DFT results

Crystal; Space group; System; Theory; Remark; Result
Al(C2H5)(acac)* decomposition to Al(C2H5)* and acac* over Al/Co-terminated CoAl(110); -; acac: acetylacetonate; optB88-vdW//rev-vdW-DF2; "this method puts whole depositions too far uphill; the program warned about an electronic state"; ΔE_rxn (species adsorbed separately) 0.66 eV
bare a-InGaZnO4 surface; -; C atom (bonded to H and 2 C) of intact adsorbed hexafluoroacetylacetone (enol), adsorbate coverage of 0.86 per nm²; r2SCAN ΔSCF on r2SCAN+rVV10 geometries; "not checked against measurements; one small patch, and a learned potential made the glass; at best metastable, as a reacted form is lower; a bond of the surface opens"; "chemical shift ΔE_b of the C 1s binding energy relative to the C site bonded to H and 2 C in gas-phase hfacH -1.29 eV; initial-state part of the C 1s shift (relative to C bonded to H and 2 C in gaseous Hhfac) 0.02 eV; final-state (screening) part of the C 1s shift (relative to C bonded to H and 2 C in gaseous Hhfac) -1.31 eV"
m-HfO2 (space group P21/c) with substitutional Al at 12.5% and Ti at 6.25% of cation sites plus charge-compensating vacancies at 3.12% of O sites; -; zero external stress, random alloy modelled by one Hf26Al4Ti2O62 SQS; r2SCAN+rVV10; -; "average QTAIM atomic charge of Al 2.59 e; average QTAIM atomic charge of Hf 2.71 e; average QTAIM atomic charge of Ti 2.35 e; average QTAIM atomic charge of O -1.38 e"
bare wurtzite ZnO(10-10); -; "C atom (in C2H6N; bonded to 3 H and N; one of 4 alike) of the adsorbed product of the step Hf(NMe2)3* → Hf(NMe2)2* + NMe2* (earlier: Hf(NMe2)4 dissociates at its bond to NMe2), coverage 0.75 per nm²"; r2SCAN ΔSCF on r2SCAN+rVV10 geometries; "its lab check passed, but had no case like this; the product may have lower forms"; C 1s XPS peak position on a binding-energy scale zeroed at the adsorbate-free surface's vacuum level and calibrated with one measured line 290.64 eV
gaseous FeCp(OH); -; name: (cyclopentadienyl)(hydroxo)iron; ωB97X-D3(BJ); -; ZPE 2.610 eV
P21/c-phase HfO2 doped with phosphorus (12.5% of cation sites), charge-balanced by cation vacancies (3.12% of cation sites); -; zero external stress, random alloy modelled by one Hf27P4O64 SQS; r2SCAN+rVV10; -; "average QTAIM atomic charge of P 3.88 e; average QTAIM atomic charge of Hf 2.72 e; average QTAIM atomic charge of O -1.39 e"
amorphous Ga2O3; -; O atom (bonded to 3 Ga at 1.85 to 1.98 Å) (the lower in coupling of 2 such), non-defective cell, melt-quench realization 3; LAK on r2SCAN geometries; "such values missed their lab check; a learned potential made the glass"; oxygen-17 quadrupolar coupling C_Q -3.32 MHz
substitutional W on the Ti site in amorphous Ti38B25N37; -; averaged over the different sites; RPBE on r2SCAN geometries; "not checked against measurements; a learned potential made the glass; the electronic state varies in some hops; sites were chosen for an easy hop of the host's atom"; "ΔE‡ for the hop into a neighboring Ti vacancy 1.90 eV; E_a(vacancy hop) − E_a(Ti self-hop), from barrier difference minus vacancy binding 0.85 eV"
amorphous In-Ga-Zn-O (In:Ga:Zn = 2:2:1); -; O atom (bonded to 2 In, 1 Ga and 1 Zn at 1.93 to 2.31 Å), non-defective cell, melt-quench realization 2; HSE06 on r2SCAN geometries; "such values missed their lab check; a learned potential made the glass"; oxygen-17 quadrupolar coupling C_Q -1.81 MHz
substitutional Al on the Hf site with a paired O vacancy at the 180° domain boundary on the (010) plane in polar Pca2₁ HfO2; -; tetragonal mode preserved across the wall, polar layers in registry, charge state +1, defect pair at (0, 0, 0) and (-0.25, -0.25, -0.25) in the nonpolar parent cell, 3-fold coordinated O site, one pair per 53 Å² of wall, wall motion with O remaining inside its cation tetrahedron; PBEsol on r2SCAN+rVV10 geometries; "not checked against measurements; the defect partly reverses its neighbours; the wall slides freely from some places; only estimated from the clean wall's barrier; uncorrected for its images' field, which can attract the wall"; "overall energy barrier for the domain wall to pass the defect, easier direction 1.118 eV; overall energy barrier for the domain wall to pass the defect, harder direction 1.798 eV"
Sn_Se point defect in unsupported puckered 2D SnSe; -; -; HSE06 hybrid DFT; not checked against measurements; "formation energy when neutral (from α-Sn and solid Se) 2.44 eV; E_form of the neutral defect, Sn-rich 1.65 eV; E_form of the neutral defect, Se-rich 3.23 eV"
(2×2) phase of fcc-site O on Ir(111) at 1/4 ML coverage; -; "Cl atom (in CH3Cl2Si; bonded to Si) of reacted SiMeCl3 (split into CH3Cl2Si (on Ir and O) and Cl (on Ir)), adsorbate coverage of 0.98 per nm²"; r2SCAN ΔSCF on r2SCAN+rVV10 geometries; "not checked against measurements; other products may be lower"; "core-level Cl 2p3/2 binding-energy shift (relative to Cl bonded to Si in gaseous SiMeCl3, after adding the adsorbate-free surface's work function) -1.25 eV; initial-state part of the Cl 2p3/2 shift (relative to Cl bonded to Si in gaseous SiMeCl3, after adding the adsorbate-free surface's work function) 0.30 eV; final-state (screening) part of the Cl 2p3/2 shift (relative to Cl bonded to Si in gaseous SiMeCl3, after adding the adsorbate-free surface's work function) -1.55 eV"
amorphous indium zinc oxide with an atomic In:Zn ratio of 5:1; -; "H atom (of a hydroxyl; nearest O at 1.008 and 1.67 Å; its O has In at 2.19 Å (which has 5 O), In at 2.24 Å (6 O), In at 2.32 Å (3 O)) at interstitial H (charge -1; as a hydroxyl; nearest metals In at 2.4 Å, In at 2.6 Å, In at 2.6 Å, In at 2.9 Å and In at 3.0 Å)"; LAK on r2SCAN geometries; "such values missed their lab check, which had only other elements; a learned potential made the glass; it may ionize in a larger cell; metals trap two of the electrons, and in HSE06 such forms are almost never as stable as charge +1; includes a lasting rearrangement of the glass"; "C_Q(²H) 0.174 MHz; electric field gradient asymmetry parameter 0.13"
amorphous In-Ga-Zn-O (In:Ga:Zn = 2:1:1); -; "O atom (bonded to 2 In and 2 Zn; 3.20 Å from the defect) at an O vacancy holding one H (charge +1; as H on metal; the missing O was bonded to 2 In and 2 Zn; nearest metals Zn at 2.0 Å, In at 2.2 Å, In at 2.2 Å, Zn at 2.5 Å and Zn at 3.5 Å)"; LAK on r2SCAN geometries; "such values missed their lab check; a learned potential made the glass"; oxygen-17 quadrupolar coupling C_Q -3.71 MHz
ligand dissociation step AlH(Me-amd)(ad) → AlH(ad) + Me-amd(ad) on ruthenium (0001); -; Me-amd: N,N'-dimethylacetamidinate; r2SCAN+rVV10//rev-vdW-DF2; this method puts whole depositions too far uphill; ΔE_rxn (species adsorbed separately) 0.24 eV
missing O atom with H added, near the boundary of amorphous SiO2 on amorphous InGaZnO4 (model 2); -; depth in a-InGaZnO4 = 2.1 Å, relative to interface 2; HISS; "one site in one model; one charge is only metastable; the glass itself may hold the carrier; the passivant doesn't stay bonded at the defect; its depth differs with its charge; the same calculation in HSE06 missed its lab check"; thermodynamic transition level ε(+3/+1) relative to the valence band maximum of amorphous InGaZnO4 3.61 eV
amorphous SiO2 with 4.1 OH per 100 Å² of surface; -; inhibitor layer of isopropanol (bound by iPrOH → C3H7O* + H*, opening a bond of the surface), A = 1.45 nm², θ = 0.7 molecules nm⁻²; r2SCAN+rVV10; "one patch of a glass that a learned potential made; sensitive to the site; the slab has a lower form; this layer may not form"; "mean d_O-Si at the adsorbate-surface interface 1.63 angstrom; mean charge of a molecule's largest adsorbed fragment from Bader analysis -0.80 e; change in cell dipole moment relative to the uninhibited surface, positive with the positive end outward 0.39 e Å"
gas-phase reaction TiCl(OiPr)3 → TiCl(OiPr)2 + OiPr; -; -; a collision-limit estimate on ωB97M-V//PBE0-D3(BJ); "not checked against measurements; unsure, as CCSD(T) disagrees"; "upper-bound log10 k(p→∞) at 200 °C, with k in s⁻¹ -22.6; upper-bound log10 k(p→∞) at 300 °C, with k in s⁻¹ -15.1; upper-bound log10 k(p→∞) at 400 °C, with k in s⁻¹ -9.8"
bixbyite In2O3; Ia-3; Ga on In's site, charge +1, spin 1/2, on the In site with 6 O at a mean 2.18 Å, about C1 symmetry, nucleus: In with 6 O at 2.11 to 2.26 Å, 4.81 Å from the atom with the most spin; DD-PBE0 on HSE06 geometries; -; "quadrupolar coupling constant C_Q of ¹¹⁵In -166 MHz; N↑ − N↓ in the atom's Voronoi cell 0.000 electrons"
clean (-111)-oriented monoclinic HfO2 surface; -; C atom (bonded to 2 H, C and Zn) of intact adsorbed ZnEt2, adsorbate coverage of 0.76 per nm²; r2SCAN ΔSCF on r2SCAN+rVV10 geometries; its lab check passed, but had no case like this; C 1s XPS peak position on a binding-energy scale zeroed at the adsorbate-free surface's vacuum level and calibrated with one measured line 288.85 eV
Al2O3/Al0.25Ga0.75N(0001) interface; -; "O atom (bonded to 3 Al at 1.82 to 1.91 Å; 5.2 Å from the defect's centre; 1.4 Å into the amorphous Al2O3 from the interface at the N face (000-1) of Al0.25Ga0.75N) at an O vacancy (charge +2; 2.9 Å into the amorphous Al2O3 from the interface at the N face (000-1) of Al0.25Ga0.75N) in a stack"; r2SCAN ΔSCF on HSE06 geometries; "atoms' shifts narrowly missed their lab check; one small model of the interface; the glass has partly ordered; includes a wider rearrangement of the stack; atoms move off their sites"; XPS binding-energy shift of O 1s from the same atom's defect-free value 2.85 eV
the reaction 2 NH2* → NH3* + NH* on N/Ti-terminated TiN(100); -; -; optB88-vdW//rev-vdW-DF2; not checked against measurements; ΔE_rxn (species adsorbed separately) 0.43 eV
CaSb2; P21/m; r2SCAN structure, axes b < a < c; r2SCAN with spin–orbit coupling + Boltzmann transport with a constant mean free path; "the same calculation in r2SCAN missed its lab check; without dispersion, so weakly bound layers or chains may lie too far apart; a component's sign depends on the scattering that is assumed; so anisotropic that a polycrystal's value can lie far from the mean"; orientationally averaged weak-field ordinary Hall coefficient at 295 K 10.2 ×10⁻¹⁰ m³/C
CeO2; Fm-3m, cubic; fluorite, sheared on the (111) plane in the [11-2] direction, all other stresses relaxed to zero; r2SCAN meta-GGA; "not checked against measurements; approximate; only a few wavevectors were tested"; "Cauchy stress at the first lattice instability (soft-phonon type) 12.7 GPa; shear strain (engineering) at the first loss of stability 17.6 %"